Calculations on an O atom (of a hydroxyl; neighbours Zn at 1.98 Å (which has 4 O), Zn at 2.01 Å (4 O), Zn at 2.07 Å (4 O); H at 0.982 Å; 0.98 Å from the defect) at two interstitial H from a split H2 (charge 0; as one H on metal and a hydroxyl; the metals nearest to either H are Zn at 1.7 Å, Zn at 1.7 Å, Zn at 2.3 Å, Zn at 2.4 Å and Zn at 2.6 Å) in amorphous InZnO_x (In/Zn = 1/5) with r²SCAN ΔSCF (remark: a learned potential made the glass) yield an O 1s chemical shift in binding energy, referenced to the average of all O sites in the defect-free film of 1.90 eV.
With r²SCAN ΔSCF, we obtain for the (Si_La + Sr_La) complex in hexagonal lanthanum(III) oxide (P-3m1, trigonal) (charge -2, atom: O with 1 Si at 1.71 Å, 2 La at 2.50 to 2.57 Å and 1 Sr at 2.75 Å, 1.7 Å from the defect) (remark: such values missed their lab check) an oxygen 1s core-electron binding energy minus its value at the same site in the defect-free lattice of 0.49 eV, an O 1s core-level binding energy shift relative to the average over O sites in the perfect crystal of 0.62 eV, an initial-state component of the oxygen 1s XPS chemical shift, referenced to the same crystallographic site in the defect-free host of 0.21 eV and a final-state relaxation contribution to the O 1s BE shift from the perfect-lattice value at the same site of 0.28 eV.
With RPBE ΔSCF on r²SCAN+rVV10 geometries, we obtain for an O atom (in OH; bonded to H, and to 3 Ta of the surface; one of 2 alike) of reacted H2O2 (split into 2 × OH (on Ta)) on bare Ta(110) (coverage 0.81 per nm²) (remark: not checked against measurements; other products may be lower) an O 1s core-level shift relative to O bonded to H and O in gas-phase H₂O₂ (adsorbate-free surface's work function added) of -3.42 eV.
Calculations on an O atom (of a hydroxyl; neighbours In at 2.09 Å (which has 7 O), In at 2.19 Å (6 O), In at 2.36 Å (6 O); H at 1.006 Å; 1.01 Å from the defect) at interstitial H (charge +1; as a hydroxyl; nearest metals In at 2.3 Å, In at 2.5 Å, In at 2.8 Å, In at 2.8 Å and In at 2.8 Å) in amorphous InGaO_x (In/Ga = 2/1) with LAK ΔSCF on r²SCAN geometries (remark: a learned potential made the glass; without the cell's charged background, about 0.2 eV higher per unit of positive charge) yield an O 1s chemical shift in binding energy, referenced to the average of all O sites in the defect-free film of 0.93 eV.
With LAK ΔSCF on r²SCAN geometries, we obtain for an O atom (neighbours Ga at 1.80 Å (which has 5 O), In at 2.03 Å (6 O), In at 2.11 Å (6 O); 3.92 Å from the defect) at an O vacancy (charge 0; the missing O was bonded to 1 In, 1 Ga and 2 Zn; nearest metals Ga at 1.3 Å, Zn at 1.8 Å, Zn at 1.9 Å, In at 2.4 Å and In at 3.3 Å) in amorphous phase of In-Ga-Zn-O with 2:3:1 cation stoichiometry (remark: not checked against measurements; a learned potential made the glass) an O 1s chemical shift in binding energy, referenced to the average of all O sites in the defect-free film of -1.08 eV.
With r²SCAN ΔSCF, we obtain for an O atom (neighbours Ga at 1.79 Å (which has 4 O), Zn at 1.94 Å (4 O), In at 2.23 Å (4 O); 3.48 Å from the defect) at an O vacancy holding one H (charge -1; as H on metal; the missing O was bonded to 2 In, 1 Ga and 1 Zn; nearest metals Ga at 1.8 Å, In at 2.1 Å, In at 2.2 Å, Zn at 2.2 Å and In at 3.5 Å) in amorphous In-Ga-Zn oxide (In:Ga:Zn = 5:1:3) (remark: not checked against measurements; a learned potential made the glass; it may ionize in a larger cell; metals trap two of the electrons, and in HSE06 such forms are almost never as stable as charge +1; without the cell's charged background, about 0.2 eV higher per unit of positive charge) an O 1s chemical shift in binding energy, referenced to the average of all O sites in the defect-free film of -0.33 eV.
Calculations on an O atom (of a hydroxyl; neighbours Zn at 2.02 Å (which has 4 O), In at 2.18 Å (6 O), In at 2.37 Å (6 O); H at 0.992 Å; 0.99 Å from the defect) at interstitial H (charge +1; as a hydroxyl; nearest metals Zn at 2.4 Å, In at 2.6 Å, In at 2.7 Å, In at 3.0 Å and In at 3.1 Å) in amorphous InZnO_x (In/Zn = 5/1) with r²SCAN ΔSCF (remark: a learned potential made the glass; without the cell's charged background, about 0.2 eV higher per unit of positive charge) yield an O 1s chemical shift in binding energy, referenced to the average of all O sites in the defect-free film of 1.46 eV.
Calculations on the (Ti_Mg + Hᵢ) complex in cubic magnesia (Fm-3m, cubic) (charge +1, atom: O with 1 Ti at 2.10 Å and 5 Mg at 2.13 to 2.21 Å, 2.1 Å from the defect) with PBEsol ΔSCF on r²SCAN geometries (remark: such values missed their lab check) yield an O 1s XPS chemical shift relative to the defect-free host of 0.60 eV.
With PBEsol ΔSCF on r²SCAN+rVV10 geometries, we obtain for an O atom (bonded to O, and to Ge of the surface; one of 2 alike) of intact adsorbed O3 on bare (100)-oriented germanium surface with asymmetric dimers in a primitive (2×2) pattern (coverage 0.78 × 10¹⁴ cm⁻²) (remark: not checked against measurements; at best metastable, as a reacted form is lower; less sure, as electrons probably drifted into a level that the hole pulls down) a BE(O 1s) − BE(O 1s, O bonded to O in O₃ gas) of -5.65 eV.
With HSE06 ΔSCF on HSE06+D3(BJ) geometries, we obtain for an O atom (bonded to 3 Hf at 1.98 to 2.15 Å; 5.1 Å from the defect's centre; 3.3 Å into the amorphous HfO2 from the interface) at a Se vacancy with added 2 F (charge 0; 1.3 Å into the monolayer WSe2 from the interface) in a stack of a-HfO₂-coated WSe₂ monolayer (remark: atoms' shifts narrowly missed their lab check; one small model of the interface) a XPS binding-energy shift of O 1s from the same atom's defect-free value of -0.58 eV.
With LAK ΔSCF on r²SCAN geometries, we obtain for an O atom (neighbours Zn at 1.88 Å (which has 3 O), Zn at 1.99 Å (4 O), Zn at 2.14 Å (4 O), In at 2.20 Å (6 O); 3.05 Å from the defect) at an O vacancy (charge +2; the missing O was bonded to 4 Zn; nearest metals Zn at 2.0 Å, Zn at 2.1 Å, Zn at 2.3 Å, Zn at 2.5 Å and Zn at 3.5 Å) in amorphous InZnO_x (In/Zn = 1/2) (remark: not checked against measurements; a learned potential made the glass; includes a lasting rearrangement of the glass; without the cell's charged background, about 0.2 eV higher per unit of positive charge) an O 1s chemical shift in binding energy, referenced to the average of all O sites in the defect-free film of 0.35 eV.
Calculations on a hydroxyl's O at interstitial H (charge +1) in amorphous InZnO_x (In/Zn = 2/1) with LAK ΔSCF on r²SCAN geometries (remark: a learned potential made the glass; without the cell's charged background, about 0.2 eV higher per unit of positive charge; some sites aren't minima in HSE06; some sites include a lasting rearrangement of the glass) yield an O 1s ⟨ΔEb⟩ over 32 sites (zero at the mean O binding energy of the film without defects) of 1.67 eV, a ΔBE(O 1s) relative to the O mean in the defect-free film (min of 32 sites) of 1.02 eV, a maximum ΔEB(O 1s) over 32 sites, referenced to the mean for O in the defect-free film of 2.41 eV, a mean O 1s binding energy of the 5 sites bound to 2 In minus that of all O atoms in the defect-free film of 1.22 eV, an O 1s core-level binding energy shift relative to the O average in the defect-free film, averaged over the 10 sites bonded to 2 In and 1 Zn of 1.79 eV and a mean O 1s binding energy of the 10 sites bound to 3 In minus that of all O atoms in the defect-free film of 1.74 eV.